C2H6* on Mo(110); detailed balance with unit sticking on r²SCAN+rVV10//rev-vdW-DF2 (remark: the same calculation in rev-vdW-DF2 missed its lab check on binding energies); base-10 logarithm of the desorption rate constant in s⁻¹ at 200 °C: 10.9; base-10 logarithm of the desorption rate constant in s⁻¹ at 300 °C: 11.4; base-10 logarithm of the desorption rate constant in s⁻¹ at 400 °C: 11.7
hydroxylated monoclinic HfO2(-111), with 2.3 terminal OH and 2.3 bridging OH per nm², recoil ejection of OH from the surface, surface-normal impulse toward the vacuum on all of OH, linked to the slab by 1 O–Hf bond, its O located 0.57 Å below the uppermost atom, 1.31 nm² cell at 0 K; r²SCAN molecular dynamics (remark: not checked against measurements; the fragment may still share charge with the slab where its flight was stopped; the threshold for a recoil of one of its atoms alone could be quite different); threshold energy for recoil ejection: 6.44 eV; ratio of threshold recoil energy to frozen-atom removal energy: 1.08